Relaxed structures from a DFT study of interstitial Ru in Ge4SeS3 (P-1)

They can include metastable forms and reference structures, such as a clean host or a free molecule. Learned potentials proposed many of the starting structures, and made any amorphous part.

A periodic cell (Ge32RuS24Se8, charge +1, atomic moments summing to 0.7 μB), relaxed in r2SCAN+rVV10 with forces of up to 0.22 eV/Å left:
65
Lattice="2.3529 -11.3034 -0.0003 -11.5463 -0.0593 -0.0006 -3.515 2.8268 -10.6645" pbc="T T T"
Ge -12.563 -7.41 -9.504
Ge -6.774 -7.426 -9.46
Ge -10.305 -4.599 -9.373
Ge -7.993 -1.764 -9.395
Ge -2.256 -1.734 -9.44
Ge -4.588 -4.544 -9.337
Ge -11.526 1.008 -9.339
Ge -5.75 1.193 -9.273
S -3.428 -7.639 -9.177
S -7 -5.007 -9.153
S -4.654 -2.085 -9.231
S -9.126 -7.859 -9.115
S -10.379 -2.176 -9.094
S -8.128 0.673 -9.079
S -12.728 -5.042 -9.038
S -13.953 0.59 -9.01
S -9.856 -4.997 -7.061
Se -0.388 -7.776 -7.025
S -10.984 0.645 -7.007
Se -6.143 -7.815 -6.925
S -4.612 -4.416 -6.917
Se -7.428 -2.167 -6.919
Se -1.695 -2.221 -6.934
Ge -3.647 -7.567 -6.837
Ge -9.505 -7.365 -6.779
Ge -4.86 -2.025 -6.827
S -5.42 1.381 -6.833
Ge -7.341 -4.685 -6.737
Ge -1.404 -4.727 -6.665
Ge -10.762 -1.764 -6.731
Ge -8.586 0.955 -6.709
Ge -2.959 1.077 -6.655
Ru -3.213 -5.652 -5.398
Ge -7.695 -6.808 -4.072
Ge -3.077 -1.178 -4.135
Ge -9.915 -9.59 -4.043
Ge -11.141 -3.913 -4.029
Ge -8.916 -1.109 -3.998
Ge -4.221 -9.483 -3.949
Ge -1.814 -6.845 -3.879
Ge -5.503 -3.815 -3.895
Se -10.938 -6.461 -3.776
S -3.07 -3.703 -3.799
Se -12.134 -0.82 -3.785
Se -6.401 -0.687 -3.769
S -7.549 -9.203 -3.724
S -1.788 -9.161 -3.699
Se -5.187 -6.321 -3.732
S -8.787 -3.526 -3.708
S 1.176 -9.197 -1.658
S -8.075 -6.361 -1.653
S -0.075 -3.531 -1.667
S -3.51 -0.722 -1.706
S -4.647 -9.174 -1.589
S -2.284 -6.379 -1.6
S -5.888 -3.476 -1.561
S -9.311 -0.705 -1.608
Ge -2.447 -3.973 -1.396
Ge -7.064 -9.583 -1.342
Ge -1.206 -9.628 -1.34
Ge -10.426 -6.834 -1.267
Ge -8.283 -3.938 -1.332
Ge -5.891 -1.053 -1.284
Ge -0.139 -1.103 -1.281
Ge -4.674 -6.78 -1.211

A periodic cell (Ge32RuS24Se8), relaxed in r2SCAN+rVV10 with forces of up to 0.13 eV/Å left:
65
Lattice="2.3529 -11.3034 -0.0003 -11.5463 -0.0593 -0.0006 -3.515 2.8268 -10.6645" pbc="T T T"
Ru -11.871 -5.605 -10.631
Ge -12.351 -7.705 -9.607
Ge -7.031 -7.355 -9.474
Ge -13.649 -1.965 -9.368
Ge -7.923 -1.792 -9.428
Ge -11.455 0.891 -9.356
Ge -5.65 1.089 -9.392
Ge -4.191 -4.699 -9.258
S -3.385 -7.83 -9.153
S -7.681 -4.983 -9.183
Ge -10.111 -4.798 -9.211
S -1.804 -4.565 -9.065
S -10.268 -2.406 -9.108
S -4.491 -2.266 -9.11
S -13.807 0.562 -9.077
S -8.044 0.634 -9.124
S -9.253 -8.047 -9.027
Se -6.389 -7.767 -7.01
Se -0.632 -7.735 -7.021
S -10.858 0.507 -7.025
S -5.116 0.617 -7.041
S -9.996 -5.068 -6.886
S -4.147 -5.012 -6.87
Se -7.474 -2.138 -6.929
Ge -3.878 -7.437 -6.783
Se -1.706 -2.056 -6.827
Ge -4.911 -1.789 -6.772
Ge -8.508 1.001 -6.776
Ge -2.755 1.029 -6.754
Ge -7.575 -4.674 -6.745
Ge -10.708 -1.873 -6.701
Ge -9.731 -7.516 -6.64
Ge -1.733 -4.627 -6.631
Ge -3.994 -9.548 -4.021
Ge -7.693 -6.776 -4.009
Ge -1.954 -6.796 -3.975
Ge -5.314 -3.812 -3.961
Ge -9.85 -9.566 -3.932
Ge -11.114 -3.817 -3.927
Ge -8.803 -1.122 -3.936
Ge -3.03 -1.052 -3.932
Se -11.01 -6.373 -3.807
Se -5.206 -6.366 -3.79
S -7.476 -9.183 -3.721
S -2.931 -3.478 -3.655
Se -6.287 -0.75 -3.702
S -1.672 -9.156 -3.559
S -8.712 -3.51 -3.617
Se -12.073 -0.731 -3.64
S -4.603 -9.152 -1.651
S -8.144 -6.379 -1.604
S -2.353 -6.324 -1.607
S -5.767 -3.539 -1.57
S 0.001 -3.538 -1.573
S 1.33 -8.997 -1.52
S -3.411 -0.702 -1.542
S -9.185 -0.642 -1.536
Ge -6.89 -9.582 -1.443
Ge -4.717 -6.696 -1.326
Ge -10.534 -6.647 -1.337
Ge -2.391 -3.9 -1.29
Ge -8.158 -3.939 -1.239
Ge -5.789 -1.119 -1.189
Ge -1.121 -9.609 -1.081
Ge -11.555 -1.142 -1.045

A periodic cell (Ge32RuS24Se8, charge -1, atomic moments summing to 0.7 μB), relaxed in r2SCAN+rVV10 with forces of up to 0.11 eV/Å left:
65
Lattice="2.3529 -11.3034 -0.0003 -11.5463 -0.0593 -0.0006 -3.515 2.8268 -10.6645" pbc="T T T"
Ge -10.081 -4.863 -9.581
Ge -6.846 -7.476 -9.395
Ge -12.567 -7.408 -9.424
Ge -7.836 -1.868 -9.426
Ge -5.64 1.004 -9.36
Ge -4.502 -4.601 -9.327
Ge -13.601 -1.894 -9.336
Ge -11.305 0.819 -9.311
S -9.161 -7.882 -9.054
S -3.392 -7.875 -9.105
S -12.638 -5.022 -9.134
S -11.042 -1.747 -9.084
S -13.746 0.547 -9.101
S -8.023 0.566 -9.102
S -6.85 -5.081 -9.042
S -4.711 -2.241 -9.038
S -9.779 -4.976 -7.118
S -3.943 -5.065 -7
S -5.105 0.611 -7.008
Se -6.269 -7.854 -6.942
Se -0.522 -7.79 -6.941
Se -7.643 -2.156 -6.942
S -10.904 0.672 -6.899
Ge -9.561 -7.384 -6.767
Ge -1.573 -4.664 -6.757
Se -1.879 -2.142 -6.8
Ge -2.704 0.97 -6.765
Ge -3.765 -7.467 -6.749
Ge -7.459 -4.672 -6.705
Ge -10.838 -1.793 -6.735
Ge -5.064 -1.814 -6.733
Ge -8.516 0.935 -6.702
Ge -4.092 -9.554 -3.954
Ge -7.693 -6.767 -3.979
Ge -1.837 -6.793 -3.989
Ge -11.176 -3.9 -3.979
Ge -5.335 -3.862 -4.024
Ge -9.911 -9.519 -3.949
Ge -3.106 -1.074 -3.916
Ge -8.895 -1.039 -3.926
Se -5.165 -6.394 -3.831
S -8.808 -3.456 -3.73
Se -12.128 -0.755 -3.698
S -1.732 -9.18 -3.619
S -7.55 -9.126 -3.641
Se -10.909 -6.409 -3.649
S -2.989 -3.493 -3.631
Se -6.36 -0.753 -3.637
S 1.193 -9.166 -1.555
S -4.613 -9.145 -1.56
S -2.338 -6.329 -1.61
S -8.019 -6.215 -1.564
S -5.883 -3.595 -1.611
S -0.079 -3.504 -1.582
S -9.26 -0.676 -1.555
S -3.453 -0.693 -1.531
Ge -4.645 -6.788 -1.414
Ge -8.291 -3.81 -1.378
Ge -2.465 -3.902 -1.276
Ge -1.194 -9.569 -1.227
Ge -7.019 -9.538 -1.203
Ge -11.633 -1.136 -1.199
Ge -10.399 -6.814 -1.067
Ge -5.825 -1.165 -1.091
Ru -6.132 -5.59 -0.003

A periodic cell (Ge32RuS24Se8, charge -1, atomic moments summing to 0.7 μB), relaxed in r2SCAN+rVV10 with forces of up to 0.23 eV/Å left:
65
Lattice="2.3529 -11.3034 -0.0003 -11.5463 -0.0593 -0.0006 -3.515 2.8268 -10.6645" pbc="T T T"
Ge -12.62 -7.439 -9.554
Ge -6.868 -7.424 -9.459
Ge -10.266 -4.657 -9.353
Ge -4.553 -4.579 -9.4
Ge -7.986 -1.794 -9.426
Ge -2.227 -1.818 -9.415
Ge -11.395 0.994 -9.364
Ge -5.665 1.045 -9.372
S -3.453 -7.836 -9.133
S -12.672 -5.056 -9.058
S -6.927 -4.998 -9.052
S -10.368 -2.231 -9.063
S -13.78 0.546 -9.124
S -8.023 0.627 -9.06
S -9.207 -7.886 -9.048
S -4.604 -2.186 -9.011
Se -0.553 -7.832 -7.027
S -3.98 -5.055 -7.009
S -9.757 -5.032 -6.978
S -10.878 0.592 -6.993
S -5.054 0.731 -6.953
Se -6.342 -7.811 -6.937
Se -1.725 -2.184 -6.916
Se -7.511 -2.137 -6.908
Ge -3.904 -7.395 -6.835
Ge -2.651 0.968 -6.754
Ge -7.382 -4.663 -6.657
Ge -1.603 -4.709 -6.671
Ge -10.753 -1.818 -6.675
Ge -9.616 -7.435 -6.621
Ge -5.009 -1.732 -6.577
Ge -8.498 0.962 -6.648
Ru -2.492 -8.579 -5.33
Ge -4.445 -9.385 -4.217
Ge -2.074 -6.624 -4.061
Ge -10.067 -9.483 -3.971
Ge -11.116 -3.882 -3.964
Ge -8.842 -1.107 -3.959
Ge -7.761 -6.804 -3.912
Ge -5.3 -3.817 -3.932
Ge -3.22 -0.955 -3.914
S -1.128 -9.695 -3.767
Se -11.059 -6.402 -3.78
Se -12.208 -0.715 -3.781
Se -6.371 -0.662 -3.761
Se -5.283 -6.325 -3.692
S -8.737 -3.521 -3.658
S -7.55 -9.153 -3.612
S -2.939 -3.595 -3.645
S -4.529 -9.169 -1.723
S -2.326 -6.419 -1.656
S -8.154 -6.32 -1.567
S -5.826 -3.502 -1.579
S -0.04 -3.489 -1.604
S -9.26 -0.687 -1.608
S 1.205 -9.128 -1.535
S -3.474 -0.759 -1.504
Ge -1.244 -9.566 -1.428
Ge -2.441 -3.969 -1.359
Ge -6.951 -9.549 -1.348
Ge 1.024 -6.727 -1.276
Ge -8.22 -3.897 -1.316
Ge -11.65 -1.107 -1.329
Ge -5.868 -1.078 -1.277
Ge -4.67 -6.823 -1.249

A periodic cell (Ge32RuS24Se8, charge -2), relaxed in r2SCAN+rVV10 with forces of up to 0.20 eV/Å left:
65
Lattice="2.3529 -11.3034 -0.0003 -11.5463 -0.0593 -0.0006 -3.515 2.8268 -10.6645" pbc="T T T"
Ge -6.798 -7.436 -9.403
Ge -1.105 -7.355 -9.422
Ge -2.225 -1.79 -9.432
Ge -11.425 0.979 -9.381
Ge -10.36 -4.68 -9.334
Ge -4.506 -4.643 -9.273
Ge -7.974 -1.818 -9.341
Ge -5.626 1.121 -9.337
S -6.967 -5.033 -9.166
S -4.608 -2.141 -9.184
S -9.174 -7.904 -9.128
S -10.373 -2.237 -9.067
S -13.813 0.574 -9.116
S -8.032 0.626 -9.071
S -3.431 -7.762 -9.022
S -12.775 -5.059 -8.943
S -9.741 -5.082 -7.074
S -5.117 0.621 -7.07
Se -0.507 -7.833 -6.962
S -4.624 -4.524 -6.952
S -10.908 0.598 -7.032
Se -6.297 -7.783 -6.913
Se -7.448 -2.192 -6.885
Se -1.749 -2.175 -6.935
Ge -9.545 -7.44 -6.776
Ge -4.863 -1.927 -6.779
Ge -2.789 0.948 -6.758
Ge -7.224 -4.739 -6.723
Ge -10.817 -1.811 -6.722
Ge -8.53 1.022 -6.723
Ge -3.652 -7.655 -6.469
Ge -1.33 -4.748 -6.453
Ru -3.281 -5.568 -5.374
Ge -7.671 -6.797 -4.079
Ge -3.103 -1.141 -4.095
Ge -9.916 -9.564 -4.028
Ge -4.16 -9.479 -4.015
Ge -11.139 -3.876 -4.037
Ge -5.385 -3.869 -3.998
Ge -8.859 -1.133 -4.011
Ge -1.876 -6.761 -3.862
Se -10.966 -6.406 -3.765
Se -12.137 -0.782 -3.785
Se -6.35 -0.719 -3.751
S -7.542 -9.201 -3.716
S -1.79 -9.104 -3.661
Se -5.192 -6.363 -3.67
S -3 -3.565 -3.719
S -8.737 -3.534 -3.688
S -3.487 -0.675 -1.662
S -4.63 -9.181 -1.598
S 1.172 -9.149 -1.641
S -8.095 -6.356 -1.643
S -5.835 -3.487 -1.581
S -0.083 -3.476 -1.616
S -9.273 -0.703 -1.626
S -2.311 -6.324 -1.544
Ge -7.029 -9.581 -1.33
Ge -8.208 -3.934 -1.319
Ge -2.455 -3.899 -1.302
Ge -11.659 -1.125 -1.263
Ge -1.191 -9.592 -1.238
Ge -10.447 -6.789 -1.243
Ge -5.857 -1.074 -1.247
Ge -4.679 -6.795 -1.118

A periodic cell (Ge32RuS24Se8, charge +3, atomic moments summing to 0.8 μB), relaxed in r2SCAN+rVV10 with forces of up to 0.16 eV/Å left:
65
Lattice="2.3529 -11.3034 -0.0003 -11.5463 -0.0593 -0.0006 -3.515 2.8268 -10.6645" pbc="T T T"
Ge -1.282 -7.248 -9.599
Ge -11.389 0.951 -9.556
Ge -6.721 -7.364 -9.493
Ge -4.543 -4.569 -9.372
Ge -7.888 -1.852 -9.427
Ge -2.247 -1.881 -9.44
Ge -5.68 1.062 -9.417
Ge -10.468 -4.614 -9.262
S -9.139 -7.872 -9.173
S -10.351 -2.312 -9.181
S -13.79 0.535 -9.16
S -3.498 -7.795 -9.138
S -12.777 -4.984 -9.077
S -4.628 -2.164 -9.067
S -8.029 0.59 -9.133
S -6.912 -4.985 -9.039
Se -0.611 -7.755 -7.211
S -9.796 -5.046 -7.081
S -10.892 0.575 -7.137
S -5.178 0.687 -7.07
Se -6.361 -7.853 -6.994
S -4.038 -4.977 -6.989
Se -7.513 -2.166 -6.914
Se -1.738 -2.062 -6.927
Ge -8.517 0.934 -6.761
Ge -2.839 1.062 -6.753
Ge -9.691 -7.428 -6.741
Ge -3.881 -7.375 -6.68
Ge -7.366 -4.688 -6.675
Ge -10.756 -1.806 -6.745
Ge -4.996 -1.727 -6.696
Ge -1.702 -4.583 -6.576
Ge -9.887 -9.594 -4.205
Ge -5.316 -3.851 -4.003
Ge -11.08 -3.835 -3.991
Ge -4.306 -9.538 -3.903
Ge -7.736 -6.945 -3.86
Ge -2.04 -6.71 -3.943
Ge -8.886 -1.186 -3.882
Ge -3.004 -1.024 -3.883
Se -11.046 -6.374 -3.833
Se -5.226 -6.412 -3.743
S -8.687 -3.603 -3.68
S -2.92 -3.453 -3.679
Se -6.364 -0.726 -3.71
S -1.929 -9.105 -3.615
S -7.669 -9.37 -3.379
Se -12.088 -0.646 -3.419
S 1.114 -9.024 -1.774
S -8.109 -6.403 -1.564
S -2.358 -6.255 -1.579
S -5.769 -3.551 -1.632
S -0.02 -3.622 -1.564
S -3.489 -0.645 -1.555
S -4.636 -9.05 -1.402
S -9.152 -0.878 -1.447
Ru -8.513 -10.442 -1.314
Ge -1.259 -9.554 -1.277
Ge -10.503 -6.688 -1.33
Ge -4.721 -6.598 -1.256
Ge -8.153 -3.978 -1.349
Ge -2.446 -3.847 -1.33
Ge -5.84 -1.132 -1.248
Ge -11.294 -1.542 -0.617
Ge -6.597 -9.4 -0.287

A periodic cell (Ge32RuS24Se8, charge +3, atomic moments summing to 0.8 μB), relaxed in r2SCAN+rVV10 with forces of up to 0.20 eV/Å left:
65
Lattice="2.3529 -11.3034 -0.0003 -11.5463 -0.0593 -0.0006 -3.515 2.8268 -10.6645" pbc="T T T"
Ge -2.757 -2.014 -10.438
Ru -12.277 -1.067 -9.555
Ge -8.189 -1.768 -9.549
Ge -6.67 -7.556 -9.379
Ge -1.08 -7.35 -9.435
Ge -4.517 -4.767 -9.41
Ge -10.327 -4.694 -9.425
Ge -5.821 1.103 -9.4
S -4.732 -2.339 -9.309
S -14.012 0.632 -9.333
S -12.686 -5.013 -9.18
S -9.014 -8.187 -9.086
S -3.432 -7.815 -9.086
S -6.879 -5.153 -9.119
S -10.455 -2.366 -8.976
S -8.435 0.628 -9.025
Ge -10.984 0.843 -8.87
Se -1.693 -1.9 -7.304
S -9.705 -5.166 -7.124
S -3.928 -4.953 -7.053
Se -7.522 -2.221 -7.092
S -5.29 0.64 -7.1
Se -0.53 -7.766 -7.024
Ge -2.882 0.995 -6.955
Se -6.22 -7.824 -6.869
Ge -5.001 -1.771 -6.856
Ge -7.351 -4.722 -6.786
Ge -1.552 -4.444 -6.835
Ge -9.549 -7.535 -6.733
Ge -3.716 -7.342 -6.679
S -10.868 0.755 -6.553
Ge -8.428 0.972 -6.517
Ge -11.127 -1.594 -5.919
Ge -7.614 -6.829 -4.076
Ge -9.858 -9.551 -4.025
Ge -4.14 -9.514 -4.002
Ge -1.965 -6.714 -4.027
Ge -5.339 -3.884 -4.047
Ge -3.16 -1.039 -4.009
Se -10.95 -6.39 -3.772
Ge -11.058 -3.885 -3.84
Ge -8.9 -1.095 -3.792
Se -6.369 -0.754 -3.777
S -1.766 -9.107 -3.731
Se -5.144 -6.395 -3.74
S -2.982 -3.445 -3.726
Se -12.185 -0.769 -3.669
S -7.492 -9.203 -3.616
S -8.727 -3.484 -3.395
S -2.319 -6.299 -1.658
S -4.551 -9.207 -1.611
S 1.149 -9.103 -1.585
S -8.036 -6.377 -1.645
S -5.78 -3.534 -1.617
S -3.489 -0.602 -1.64
S -0.156 -3.493 -1.5
Ge -1.306 -9.48 -1.362
Ge -10.324 -6.86 -1.443
S -9.139 -0.666 -1.441
Ge -6.921 -9.551 -1.268
Ge -2.613 -3.901 -1.348
Ge -5.853 -1.041 -1.297
Ge -4.639 -6.804 -1.244
Ge -8.014 -4.012 -1.193
Ge -11.364 -1.113 -0.646

A periodic cell (Ge32RuS24Se8, charge +2), relaxed in r2SCAN+rVV10:
65
Lattice="2.3529 -11.3034 -0.0003 -11.5463 -0.0593 -0.0006 -3.515 2.8268 -10.6645" pbc="T T T"
Ru -8.906 -5.719 -10.428
Ge -11.519 1.091 -9.468
Ge -12.538 -7.453 -9.4
Ge -4.625 -4.584 -9.444
Ge -8.01 -1.843 -9.382
Ge -2.287 -1.733 -9.426
Ge -6.748 -7.503 -9.331
Ge -5.655 1.007 -9.322
S -3.366 -7.876 -9.081
Ge -10.397 -4.531 -9.067
S -4.676 -2.186 -9.061
S -13.884 0.644 -9.069
S -8.031 0.581 -9.066
S -9.133 -7.71 -9.014
S -7.046 -5.126 -8.959
S -12.684 -5.003 -9.005
S -10.438 -2.197 -9.026
S -4.043 -5.048 -7.057
S -10.953 0.702 -7.08
Se -0.536 -7.77 -6.91
Se -7.528 -2.183 -6.884
Se -1.801 -2.093 -6.909
S -5.077 0.581 -6.898
Se -6.257 -7.871 -6.85
S -9.87 -4.956 -6.793
Ge -3.776 -7.428 -6.738
Ge -4.991 -1.881 -6.664
Ge -10.859 -1.68 -6.653
Ge -8.566 0.924 -6.716
Ge -2.651 1.002 -6.674
Ge -9.621 -7.364 -6.586
Ge -1.702 -4.616 -6.631
Ge -7.489 -4.668 -6.537
Ge -3.739 -9.79 -4.574
Ge -1.87 -6.803 -3.99
Ge -8.783 -1.131 -3.971
Ge -9.864 -9.518 -3.877
Ge -5.319 -3.883 -3.885
Ge -11.133 -3.84 -3.889
Ge -3.06 -1.102 -3.925
S -1.522 -9.212 -3.779
Ge -7.697 -6.765 -3.829
Se -6.235 -0.923 -3.792
Se -5.165 -6.463 -3.692
Se -12.085 -0.735 -3.713
S -7.448 -9.168 -3.568
Se -10.969 -6.364 -3.649
S -8.736 -3.504 -3.59
S -2.942 -3.514 -3.627
S -4.242 -9.484 -1.809
S -3.43 -0.687 -1.551
Ge -6.628 -9.659 -1.473
S 1.227 -9.132 -1.546
S -2.337 -6.364 -1.546
S -8.119 -6.299 -1.501
S -5.775 -3.601 -1.537
S -0.057 -3.457 -1.527
S -9.21 -0.663 -1.529
Ge -1.221 -9.57 -1.356
Ge -4.535 -7.086 -1.443
Ge -2.461 -3.879 -1.273
Ge -10.454 -6.785 -1.175
Ge -8.174 -3.906 -1.246
Ge -11.65 -1.085 -1.216
Ge -5.807 -1.113 -1.243

A periodic cell (Ge32RuS24Se8, charge -1, atomic moments summing to 0.7 μB), relaxed in r2SCAN+rVV10 with forces of up to 0.12 eV/Å left:
65
Lattice="2.3529 -11.3034 -0.0003 -11.5463 -0.0593 -0.0006 -3.515 2.8268 -10.6645" pbc="T T T"
Ge -7.835 -1.967 -9.618
Ge -6.728 -7.623 -9.376
Ge -1.056 -7.405 -9.412
Ge -10.257 -4.569 -9.37
Ge -4.529 -4.621 -9.36
Ge -2.232 -1.709 -9.381
Ge -5.55 1.003 -9.431
Ge -11.289 0.93 -9.286
S -9.149 -7.93 -9.112
S -3.425 -7.873 -9.124
S -12.646 -5.045 -9.096
S -6.864 -4.972 -9.071
S -10.374 -2.181 -9.127
S -4.571 -2.218 -9.07
S -8.709 1.166 -9.054
S -13.925 0.593 -9.039
S -5.262 0.658 -7.082
S -9.713 -5.029 -7.032
S -3.932 -5.033 -7.028
Se -7.569 -2.025 -7.049
Se -0.549 -7.772 -6.929
Se -1.734 -2.142 -6.917
S -11.052 0.607 -6.882
Se -6.372 -7.674 -6.831
Ge -9.543 -7.447 -6.782
Ge -7.336 -4.582 -6.776
Ge -10.763 -1.797 -6.754
Ge -3.831 -7.429 -6.737
Ge -1.57 -4.664 -6.735
Ge -5.096 -1.729 -6.74
Ge -8.634 1.027 -6.691
Ge -2.86 0.989 -6.738
Ge -9.946 -9.496 -3.952
Ge -11.066 -3.89 -4.007
Ge -5.343 -3.828 -3.989
Ge -8.953 -1.093 -3.967
Ge -3.126 -1.068 -4.036
Ge -4.185 -9.413 -3.943
Ge -1.905 -6.752 -3.948
Ge -7.695 -6.714 -3.936
Se -6.449 -0.646 -3.815
Se -10.951 -6.401 -3.697
Se -5.197 -6.306 -3.685
S -2.956 -3.484 -3.749
Se -12.188 -0.733 -3.716
S -7.566 -9.132 -3.633
S -1.793 -9.128 -3.589
S -8.728 -3.484 -3.612
S -4.65 -9.159 -1.583
S 1.158 -9.138 -1.565
S -8.07 -6.314 -1.553
S -2.323 -6.249 -1.552
S -0.079 -3.474 -1.622
S -5.761 -3.371 -1.58
S -9.331 -0.67 -1.579
S -3.576 -0.691 -1.618
Ge -2.401 -3.891 -1.461
Ge -7.032 -9.544 -1.271
Ge -5.957 -0.966 -1.312
Ge -1.232 -9.553 -1.195
Ge -10.437 -6.772 -1.177
Ge -8.175 -3.897 -1.185
Ge -0.16 -1.053 -1.22
Ge -4.7 -6.711 -1.103
Ru -3.857 -2.695 -0.009

A periodic cell (Ge72RuS54Se18, charge +2), relaxed in r2SCAN+rVV10:
145
Lattice="6.8548 8.5378 -10.6638 6.9353 8.5062 10.6651 10.3842 -8.4173 -10.6642" pbc="T T T"
Se 17.82 0.895 -17.693
Ge 14.599 1.164 -17.391
Ge 14.289 -0.946 -14.675
Ge 16.464 1.877 -14.587
Ge 13.084 4.745 -14.6
Ge 18.851 4.776 -14.589
Se 13.218 2.203 -14.378
Se 18.975 2.242 -14.385
S 16.613 -0.526 -14.308
S 15.452 5.105 -14.283
S 21.224 5.153 -14.314
S 11.849 -3.709 -12.492
Ge 11.518 -1.322 -12.163
S 13.725 -0.629 -12.247
S 10.295 2.186 -12.203
S 16.046 2.259 -12.222
S 12.598 5.037 -12.23
S 18.364 5.091 -12.223
Ge 13.667 1.858 -11.892
Ge 10.209 4.63 -11.945
Ge 15.966 4.692 -11.928
Ge 12.538 7.459 -11.879
Ge 18.31 7.514 -11.865
Ru 10.691 -2.791 -10.455
Ge 10.449 -7.267 -9.532
Ge 15.009 -1.623 -9.532
Ge 19.658 4.048 -9.461
Ge 17.395 1.16 -9.397
Ge 8.118 4.003 -9.439
Ge 13.914 3.983 -9.41
Ge 10.477 6.776 -9.374
Ge 16.242 6.818 -9.366
Ge 22.015 6.863 -9.395
Ge 12.941 -4.614 -9.252
Ge 11.63 1.089 -9.337
Ge 9.2 -1.595 -9.11
S 14.989 0.771 -9.098
S 11.534 3.5 -9.077
S 17.3 3.595 -9.109
S 8.078 6.415 -9.089
S 13.854 6.398 -9.071
S 19.619 6.448 -9.087
S 10.384 9.192 -9.085
S 16.154 9.242 -9.078
S 21.895 9.303 -9.11
S 10.531 -4.763 -9.022
S 12.584 -2.221 -9.027
S 9.201 0.732 -9.005
S 7.58 -4.959 -6.98
Se 15.485 -2.055 -7.029
S 6.322 0.745 -6.967
S 12.15 0.71 -6.981
S 11.003 6.347 -7.015
S 5.211 6.384 -7.034
S 16.772 6.388 -7.004
Se 8.621 3.615 -6.94
Se 14.407 3.591 -6.917
Se 13.227 9.255 -6.935
Se 19.014 9.272 -6.915
Ge 16.909 3.984 -6.76
Se 9.731 -2.024 -6.723
Ge 14.537 1.052 -6.711
Ge 5.413 3.974 -6.718
Ge 11.139 3.954 -6.715
Ge 13.367 6.724 -6.704
Ge 7.57 6.784 -6.729
Ge 19.139 6.753 -6.731
Ge 9.965 9.559 -6.713
Ge 15.742 9.642 -6.714
Ge 9.919 -4.553 -6.61
Ge 6.449 -1.654 -6.621
Ge 12.247 -1.673 -6.613
Ge 8.686 1.111 -6.609
Ge 19.118 4.429 -4.477
Ge 5.091 1.833 -3.974
Ge 16.666 1.874 -4.043
Ge 7.358 4.61 -3.966
Ge 9.647 7.522 -3.963
Ge 11.863 10.316 -3.953
Ge 14.267 13.22 -3.962
Ge 8.447 -1.018 -3.887
Ge 14.212 -0.983 -3.929
Ge 10.828 1.886 -3.936
Ge 13.051 4.654 -3.908
Ge 15.377 7.607 -3.907
Ge 17.65 10.344 -3.877
Se 4.198 4.949 -3.849
Se 5.21 -0.694 -3.722
Se 10.968 -0.638 -3.683
Se 16.723 -0.614 -3.718
S 7.462 2.204 -3.658
S 13.212 2.256 -3.651
Se 9.876 4.998 -3.719
Se 15.609 5.068 -3.718
S 12.006 7.914 -3.67
Se 14.373 10.703 -3.739
S 17.779 7.883 -3.595
S 16.649 13.507 -3.646
S 2.309 -0.704 -1.602
S 13.834 -0.555 -1.565
S 4.582 2.155 -1.611
S 10.364 2.2 -1.567
S 16.147 2.266 -1.605
S 6.926 5.011 -1.605
S 12.708 5.081 -1.556
S 9.157 7.857 -1.583
S 14.866 7.928 -1.58
S 11.464 10.719 -1.586
S 13.754 13.533 -1.583
S 8.061 -0.626 -1.53
Ge 16.382 4.566 -1.479
Ge 2.198 1.761 -1.396
Ge 7.966 1.804 -1.281
Ge 13.693 1.864 -1.299
Ge 4.519 4.564 -1.31
Ge 6.793 7.412 -1.288
Ge 12.505 7.511 -1.314
Ge 14.825 10.324 -1.255
Ge 11.363 13.143 -1.303
Ge 10.32 4.618 -1.222
Ge 9.088 10.274 -1.245
Ge 13.74 15.935 -1.23
Ge 5.903 1.094 1.246
Ge 10.444 6.806 1.221
Ge 11.677 1.136 1.258
Ge 8.224 3.925 1.286
Ge 14.028 3.98 1.331
Ge 12.775 9.639 1.312
S 5.847 3.51 1.584
S 11.657 3.567 1.599
S 8.075 6.352 1.559
S 13.86 6.433 1.648
S 10.385 9.226 1.587
S 12.675 12.067 1.578
S 8.759 3.505 3.646
S 7.513 9.159 3.63
Se 10.916 6.395 3.725
Se 9.818 12.018 3.734
S 3.038 3.424 3.75
Ge 7.61 6.757 3.916
Ge 5.396 3.849 3.959
Ge 11.116 3.872 3.965
Ge 9.902 9.458 3.958
Ge 9.643 7.382 6.707
S 8.682 10.506 6.851
